First-principles data

α-cristobalite SiO<sub>2</sub>(101) surface with 4.9 single silanol groups per nm², band of the antisymmetric deformation of CH3 bonded to N (8 modes per cell) at the reacting site after the step O-SiMe3* + SiH(NMe2)3 → O-SiH(NMe2)2* + SiMe3(NMe2) (earlier: SiMe3(NMe2) binds at O-H and loses NMe2 as HNMe2), 1.6 nm² cell | r2SCAN+rVV10 (remark: not checked against measurements; the product may have lower forms) | infrared band strength per cell for out-of-plane polarisation: 22 km/mol